DFT results

Si7CGe6 (R3), neutral point defect F(i), vs. pure elements, 28 atoms/cell; SCAN (remark: doubtful: it includes the strain energy of another functional's geometry); formation energy: -1.7 eV
GaAl7N8 (Amm2), neutral point defect V(Ga), vs. pure elements, 64 atoms/cell; HSE (remark: doubtful: it includes the strain energy of another functional's geometry); formation energy: 7.6 eV
TaNb2 (Cmmm), neutral point defect Ta(Nb) (next to 8 Nb), 24-atom host supercell, Ta-rich regime; PET-OMAD-S (machine-learned potential); formation energy: 0.0 eV
V6AuSi (Pm-3), neutral vanadium-on-silicon antisite defect, vs. pure elements, 32 atoms/cell; GGA-PBEsol; formation energy: 1.3 eV
AgInGeO4 (I-4), neutral point defect O(i), vs. pure elements, 28 atoms/cell; MACE-MPA-0 (machine-learned potential); formation energy: 1.0 eV
Ga6P2AsSb3 (P1), neutral point defect V(P) (site 2 of 2), vs. pure elements, 24 atoms/cell; HSE (remark: doubtful: it includes the strain energy of another functional's geometry); formation energy: 3.2 eV
BaSc2HfO6 (Pmc21), neutral Sc vacancy, 40-atom cell, from the pure elements; GGA-PBEsol; formation energy: 12.3 eV
Sc3Ga (Pm-3m), neutral point defect V(Ga), 32-atom host supercell, Sc-rich regime; LDA (remark: doubtful: it includes the strain energy of another functional's geometry); formation energy: 2.4 eV
CaZn (Cmcm), neutral point defect H(i), 24-atom host supercell, Ca-rich regime; SOGGA11 (remark: doubtful: it includes the strain energy of another functional's geometry); formation energy: 0.0 eV
Ti4MoNi (P4/mmm), neutral Mo-on-Ti antisite (next to 4 Mo, 1 Ni and 9 Ti), 24-atom cell, from the pure elements; N12 (remark: doubtful: it includes the strain energy of another functional's geometry); formation energy: -0.3 eV
BaMg2AgGa (I4mm), neutral Ba vacancy, 25-atom cell, from the pure elements; PET-OMat-S (machine-learned potential) (remark: doubtful: it relaxed to a cell whose proportions differ from the given one's by over 8%); formation energy: 2.3 eV
Ru2PtAl3 (Cmmm), neutral Ru vacancy, 24-atom cell, from the pure elements; r²SCAN; formation energy: 2.2 eV